First-principles data

Formula & Symmetry & Functional & Reflectance at a wavelength of 450 nm [%] & Reflectance at a wavelength of 550 nm [%] & Reflectance at a wavelength of 633 nm [%] & Reflectance at a wavelength of 650 nm [%] \\
\hline
UMn$_{4}$Al$_{8}$ & I4/mmm & r2SCAN & 48 & 51 & 54 & 55 \\
Sn$_{2}$Se$_{2}$S & Immm & r2SCAN+rVV10 & 41 & 43 & 42 & 42 \\
TiMoB$_{2}$ & Amm2 & r2SCAN & 44 & 51 & 57 & 58 \\
Sc2GaSb & Cmcm & r2SCAN & 41 & 48 & 48 & 48 \\
MnCo2 & I4/mmm & r2SCAN & 51 & 53 & 58 & 58 \\
TiTa$_{3}$Cr$_{8}$ & P3m1 & r2SCAN & 64 & 62 & 61 & 61 \\
DyRu2Si2 & I4/mmm & r2SCAN & 38 & 46 & 47 & 46 \\
Zr$_{4}$CoAu & P4/mcc & r2SCAN & 53 & 57 & 59 & 61 \\